First-principles data

B₂CS(110) surface (space group I4̄2d), 7.3-Å-thick slab by MVS → electron affinity χ 4.18 eV
Cs₂GeI₄(100) surface (space group I4/mmm), 8.7-Å-thick slab by HSEsol → electron affinity χ 3.65 eV
LaVO₄ (lanthanum vanadate) (space group I4₁/a), (001) facet, 14.8-Å-thick slab by r2SCAN → electron affinity χ 3.71 eV
PS₄Sr(010) surface (space group P1̄), 12.7-Å-thick slab by HSE12 → electron affinity χ 3.55 eV
Ga₂SeSi(110) surface (space group I4̄2d), 8.0-Å-thick slab by PBEsol → electron affinity χ 4.18 eV
PdSeO₃ (palladium selenite) (space group C2/m), two-dimensional crystal, thickness of 3 layers by optB88-vdW → electron affinity χ 4.66 eV
Li₂O (lithia) (space group P4₂/mnm), (001) facet, 18.4-Å-thick slab by HSE06 → electron affinity χ 1.35 eV
Ge4Si (space group I41/amd), (101) surface, 11.8 Å film, hydrogen-capped by PBEsol → electron affinity χ 3.59 eV
GaAl4AsSb4 (space group Imm2), (100) surface, 8.6 Å film by vdW-DF3-opt2 → electron affinity χ 4.23 eV
Sr2Zn3O5, (010) film, about 8 Å thick (on the ordered crystal's own axes), with Hg for the outermost Zn by HSE06 → electron affinity χ 3.21 eV
pyroxene-type BiGaO₃(001) surface, 19.8-Å-thick slab by r2SCAN → electron affinity χ 2.52 eV
Cl₅Fr₂OTa(100) surface (space group I4mm), 3.5-Å-thick slab by HISS → electron affinity χ 2.97 eV
Rb2TeAt6 (space group I4/m), (101) surface, 13.5 Å film by HSEsol → electron affinity χ 4.23 eV
Ag₂Ba₂CoO₂Se₂(100) surface (space group I4/mmm), 4.0-Å-thick slab by r2SCAN → electron affinity χ 2.23 eV
H₆NiSr(112̄0) surface (space group R3̄m), 11.6-Å-thick slab by HSEsol+SOC → electron affinity χ 3.39 eV
MgTiO₃ (magnesium metatitanate) (space group P1̄), (001) facet, 10.1-Å-thick slab by r2SCAN → electron affinity χ 3.39 eV
LiMgN (lithium magnesium nitride) (space group F4̄3m), (110) facet, 5.3-Å-thick slab by HSE06 → electron affinity χ 2.77 eV
Ba2PoMnO6 (space group Fm-3m), (110) surface, 11.6 Å film by vdW-DF-C09 (remark: not the ground state) → electron affinity χ 3.50 eV
AlBN2 (space group Pc), (010) surface, 5.6 Å film by HSE06 → electron affinity χ 1.89 eV
Sc2Zr2O7 (space group C2/m), (110) surface, 15.8 Å film by mTASK → electron affinity χ 1.35 eV
In₂S₂Se (space group R3̄m), two-dimensional crystal, layer number N = 1 by HSE06+D3 → electron affinity χ 5.65 eV
Br₄Cl₂ReTl₂(001) surface (space group C2/m), 5.9-Å-thick slab by HSEsol (remark: not the ground state) → electron affinity χ 4.42 eV
F₂OPt (space group Pca2₁), two-dimensional crystal, thickness of 2 layers by r2SCAN+D3(BJ) → electron affinity χ 8.26 eV
ordered Hg₀.₅Zn₀.₅Se(100) surface (space group Pna2₁), 10.7-Å-thick slab by HSE06 → electron affinity χ 4.37 eV